Simulation summary

Calculations on Ti3Se4 (C2/m) (under 6 GPa pressure) with TM yield a density of states within about 0.2 eV of the Fermi level of 0.668 states/eV per atom, a spin polarisation near the Fermi level of 2.94 % and a largest spin moment on one atom of 0.113 μB.
Calculations on Rh5Al3 (Cmmm) with HSE12 yield a density of states within about 0.2 eV of the Fermi level of 0.284 states/eV per atom.
With LDA, we obtain for CuO2F (C2221) a density of states within about 0.2 eV of the Fermi level of 0.184 states/eV per atom.
With LDA, we obtain for Re4Fe2PtNi3 (P4mm) a density of states within about 0.2 eV of the Fermi level of 1.096 states/eV per atom, a spin polarisation near the Fermi level of 9.29 % and a largest spin moment on one atom of 1.795 μB.
Calculations on TiAg (Pm-3m) (lattice fixed to that of TiCo) with r2SCAN yield a density of states within about 0.2 eV of the Fermi level of 1.508 states/eV per atom, a mean Fermi velocity of 2.959 10⁵ m/s, an elastic constant C11 of 298.2 GPa, an elastic constant C12 of 375.3 GPa and an elastic constant C44 of 102.7 GPa.
With LDA, we obtain for Na4Si3Ge (Pmm2) a density of states within about 0.2 eV of the Fermi level of 0.263 states/eV per atom.
Calculations on Ta3Ni (Pm-3n) with HSE06 yield a density of states within about 0.2 eV of the Fermi level of 0.677 states/eV per atom, a shear modulus (Hill average) of 102.6 GPa, a Young's modulus (Hill average) of 265.6 GPa, an elastic constant C11 of 432.3 GPa, an elastic constant C12 of 106.8 GPa and an elastic constant C44 of 74.68 GPa.
With LDA, we obtain for CaCu2Sn2 (Cmcm) a density of states within about 0.2 eV of the Fermi level of 0.344 states/eV per atom.
With r2SCAN, we obtain for FeCoPt (P63/mmc) a density of states within about 0.2 eV of the Fermi level of 0.303 states/eV per atom, a spin polarisation near the Fermi level of -11.57 % and a largest spin moment on one atom of 3.093 μB.
Calculations on Ca2Pt2Zn (Immm) with HSE06 yield a density of states within about 0.2 eV of the Fermi level of 0.325 states/eV per atom.
Calculations on CoTi3Cu4 (P4mm) (shear strain of +1.8% between the [110] and [001] directions) with PBEsol yield a density of states within about 0.2 eV of the Fermi level of 1.033 states/eV per atom, an energy relative to the unstrained cell of 0.922 meV/atom and a shear stress of 1.282 GPa.
With vdW-DF, we obtain for B1 hafnium nitride a density of states within about 0.2 eV of the Fermi level of 0.321 states/eV per atom and a mean Fermi velocity of 10.50 10⁵ m/s.
With HSE06, we obtain for Nb2Cu (P63/mmc) (at 20 GPa) a density of states within about 0.2 eV of the Fermi level of 0.562 states/eV per atom.
Calculations on V3C (Cmcm) with mBEEF yield a density of states within about 0.2 eV of the Fermi level of 0.497 states/eV per atom.
With SCAN, we obtain for NiAgCu2 (P2/m) (biaxial ε_∥ = +1%, (100) plane) a density of states within about 0.2 eV of the Fermi level of 0.481 states/eV per atom, a mean Fermi velocity of 5.337 10⁵ m/s, an energy relative to the unstrained cell of 1.306 meV/atom and a mean in-plane stress, positive in tension of 2.536 GPa.
Calculations on HgMnH6 (C2/m) with rev-vdW-DF2 yield a density of states within about 0.2 eV of the Fermi level of 0.152 states/eV per atom, a spin polarisation near the Fermi level of -50.26 % and a largest spin moment on one atom of 2.806 μB.
Calculations on Mg2Fe3Al (R-3m) with r2SCAN yield a density of states within about 0.2 eV of the Fermi level of 0.649 states/eV per atom, a spin polarisation near the Fermi level of -56.08 % and a largest spin moment on one atom of 2.676 μB.
Calculations on Sc2Cu6Ge (C2/m) (+3% [100] uniaxial strain) with PBEsol yield a density of states within about 0.2 eV of the Fermi level of 0.474 states/eV per atom and a uniaxial stress, positive in tension of 0.858 GPa.
With LDA, we obtain for Pb5Ge4Sn (Imm2) a density of states within about 0.2 eV of the Fermi level of 0.198 states/eV per atom.
Calculations on Co3Ni2 (P4/mmm) with PBEsol+SOC yield a density of states within about 0.2 eV of the Fermi level of 1.116 states/eV per atom, a largest spin moment on one atom of 1.674 μB and a largest orbital moment on one atom, in size of 0.074 μB.
Calculations on B20 CrGe (P213) (-0.75% uniaxial strain along [111]) with LDA yield a density of states within about 0.2 eV of the Fermi level of 0.940 states/eV per atom, a spin polarisation near the Fermi level of 34.17 % and a largest spin moment on one atom of 0.896 μB.
Calculations on Fe2SnSi (P4/mmm) with PBEsol+SOC yield a density of states within about 0.2 eV of the Fermi level of 0.540 states/eV per atom.
Calculations on MnNiSeS3 (Cm) with LDA yield a density of states within about 0.2 eV of the Fermi level of 0.495 states/eV per atom, a spin polarisation near the Fermi level of -22.96 % and a largest spin moment on one atom of 2.468 μB.
With r2SCAN, we obtain for Ti3Rh2Cu2Al (Pmm2) (biaxial ε_∥ = +1.6%, (001) plane) a density of states within about 0.2 eV of the Fermi level of 0.847 states/eV per atom, an energy relative to the unstrained cell of 1.743 meV/atom and a mean in-plane stress, positive in tension of 1.381 GPa.
With HSE06, we obtain for CoNi3 (I4/mmm) a density of states within about 0.2 eV of the Fermi level of 0.412 states/eV per atom, a spin polarisation near the Fermi level of -49.42 % and a largest spin moment on one atom of 2.085 μB. Experiment gives CoNi3 (Fm-3m) an ordered moment of 1.9 μB (for Co, neutron diffraction).
With HSE06, we obtain for TiMoReS6 (P3m1) a density of states within about 0.2 eV of the Fermi level of 0.229 states/eV per atom, a spin polarisation near the Fermi level of 60.70 % and a largest spin moment on one atom of 0.433 μB.
With HSE06, we obtain for HfIrAg (Cmcm) a density of states within about 0.2 eV of the Fermi level of 0.324 states/eV per atom.
Calculations on 1T-tantalum disulfide (P-3m1) (under uniaxial strain of -2.25% in the [11-20] direction, other dimensions fixed) with rev-vdW-DF2 yield a density of states within about 0.2 eV of the Fermi level of 0.459 states/eV per atom, a mean Fermi velocity of 5.662 10⁵ m/s, an energy relative to the unstrained cell of 5.653 meV/atom and a uniaxial stress, positive in tension of -4.261 GPa.
Calculations on Ca6Mg2CN (P4/mmm) (under 2 GPa pressure) with PBEsol yield a density of states within about 0.2 eV of the Fermi level of 0.906 states/eV per atom.
Calculations on Sc6AlGaO2 (Fmmm) (-1% uniaxial strain along [010]) with r2SCAN+SOC yield a density of states within about 0.2 eV of the Fermi level of 0.520 states/eV per atom.
Calculations on La4Ir3Si (Pmm2) (under 3 GPa pressure) with vdW-DF-cx yield a density of states within about 0.2 eV of the Fermi level of 0.608 states/eV per atom.
With r2SCAN+rVV10, we obtain for Ti2Sb2TeSe (Imm2) (at 0.5 GPa) a density of states within about 0.2 eV of the Fermi level of 0.196 states/eV per atom.